Simulation summary

Calculations on the reaction O-[C3H9Si]* + Si2Cl6 → O-Si(SiCl3)Cl2* + [C3H9Si]Cl at a full inhibitor layer of (dimethylamino)trimethylsilane (bound by SiMe3(NMe2) + H* → SiC3H9* + C2H7N; 2.8 per nm²) on amorphous SiO2 with 4.1 OH per 100 Å² of surface (1.45 nm² surface unit cell) with HSE06-D3(BJ)//r2SCAN+rVV10 (remark: not checked against measurements; an unconfirmed saddle; one patch of a glass that a learned potential made; the slab has a lower form) yield a transition-state energy (relative to the separated reactants) of 1.58 eV and an activation barrier (from the adsorbed state) of 2.22 eV.